With r2SCAN and r2SCAN+rVV10, we obtain for Ba3As2P [P-62m] (remark: signs depend on the cell's orientation) an ionic Pockels coefficient r11 of -0.26 pm/V.

With r2SCAN meta-GGA, we obtain for BiRb3O3 [P213] (remark: signs depend on the cell's orientation) an ionic Pockels coefficient r41 of -0.13 pm/V.